Simulation summary

- ZnCN2 (I-42d): r²SCAN+rVV10 heat of formation -0.17 eV/atom